compound & space group & case & theory & remark & result \\
\hline
cubic ordered In$_{0.25}$Al$_{0.75}$As & P$\bar{4}$3m & $\mathrm{Na_{Al}}$ defect, ordered alloy, under the most favorable growth conditions for the defect, Δμ_Na = -0.92 eV and Δμ_Al = -1.14 eV relative to the elemental phases & r2SCAN with HSE06 band edges & not checked against measurements & formation energy at the VBM for charge state +3 3.12 eV; formation energy at the VBM for charge state 0 2.53 eV; formation energy at the VBM for charge state -2 3.95 eV; midgap formation energy 1.80 eV \\
cubic ordered Mg$_{0.125}$Zn$_{0.875}$Se & F$\bar{4}$3m & $\mathrm{Nb_{Zn}}$ defect, ordered alloy, Wyckoff 4b, NN: 4 Se, d$_{avg}$ = 2.47 Å, growth limit of lowest defect formation energy, Δμ(Nb) = -0.35 eV, Δμ(Zn) = -0.17 eV vs. elements & r2SCAN with HSE06 band edges & an unsure finite-size correction; not checked against measurements & formation energy at the VBM for charge state +3 -0.42 eV \\
orthorhombic ordered Mg$_{0.5}$Zn$_{0.5}$O & Pmc2$_1$ & $\mathrm{Ag_{i}}$ defect, ordered phase of the alloy, optimal growth conditions for incorporation, Ag chemical potential 0 eV relative to its elemental reference & r2SCAN with HSE06 band edges & a lower state may be missing; not checked against measurements & formation energy at the VBM for charge state +1 1.28 eV; formation energy at the VBM for charge state -1 9.53 eV; midgap formation energy 3.21 eV \\
cubic ordered Ga$_{0.25}$Al$_{0.75}$P & P$\bar{4}$3m & $\mathrm{Ni_{i}}$ defect, ordered phase of the alloy, optimal growth conditions for incorporation, Ni chemical potential -0.47 eV relative to its elemental reference & r2SCAN with HSE06 band edges & a lower state may be missing; the defect may not keep this charge in a larger cell; not checked against measurements & formation energy at the VBM for charge state -1 4.23 eV \\